{"formula": "elemental magnesium (Mg)", "sg": "P63/mmc", "case": "cleavage on the (01-12) plane, 3.17 Å × 15.06 Å simulation cell, separated along a stepped cut", "xc": "RPBE on rescaled r2SCAN geometries", "remark": "not checked against measurements", "relaxed work of separation (both faces together, for the lowest structure found in r2SCAN) [J/m²]": 1.285}
{"formula": "amorphous mixed oxide of indium, gallium and zinc in the atomic proportions 2:1:3", "case": "In atom (bonded to 6 O; 3.14 Å from the defect) at an O vacancy holding one H (charge +1; as H on metal; the missing O was bonded to 2 In and 2 Zn; nearest metals Zn at 1.8 Å, In at 2.0 Å, In at 2.5 Å, Zn at 2.7 Å and In at 3.5 Å)", "xc": "HSE06 on r2SCAN geometries", "remark": "such values missed their lab check, which had only other elements; a learned potential made the glass; the sign means little, as η is near 1", "quadrupole coupling C_Q of ¹¹⁵In [MHz]": -125}
{"formula": "titanium monosilicide (TiSi)", "sg": "Pnma", "case": "vacancy-assisted Nb migration, substituting for Ti, with an Ti vacancy partner, cell setting b < c < a", "xc": "RPBE on r2SCAN geometries", "remark": "not checked against measurements", "solute-vacancy binding energy (positive if they attract) [eV]": 0.10}
{"formula": "tantalum(III) nitride (TaN)", "sg": "P-62m", "case": "He trapped at a vacancy of Ta, energetically preferred site on the tantalum sublattice, helium adjacent to 6 N and 2 Ta", "xc": "DFT (r2SCAN)", "remark": "not checked against measurements", "binding energy of interstitial He to the vacancy (positive if they attract, without zero-point energy) [eV]": 4.03, "binding energy of interstitial He to the vacancy (positive if they attract, with zero-point energy) [eV]": 4.02}